With rev-vdW-DF2, we obtain for NH3* + Br* → NH2* + HBr* over Mo(321) at an Br precoverage of 6.3 per nm² (periodic surface cell of 1.11 square nanometres) (remark: not checked against measurements; the layer rearranges into a higher form than its reference, and a lower one may exist) a ΔE_rxn (species adsorbed separately) of 1.28 eV.